DFT results

α-cristobalite SiO2(101) with 4.9 F per nm², then modified (added HF: 4.9 per nm²), recoil ejection of HF from the surface, kick along the outward normal to the group HF as a whole, which has no covalent bonds to the surface and whose F lies 1.21 Å below the highest atom, 1.63 nm² cell at 0 K, one trajectory after a recoil of 1.106 eV | r2SCAN molecular dynamics (remark: may be off, as the trajectory didn't conserve energy well) | vertical displacement of HF at 16.3 fs: 0.530 Å | vertical displacement of HF at 32.8 fs: 1.04 Å | vertical displacement of HF at 49.3 fs: 1.52 Å | vertical displacement of HF at 68.8 fs: 2.01 Å | vertical displacement of HF at 92.8 fs: 2.53 Å | vertical displacement of HF at 119.8 fs: 3.00 Å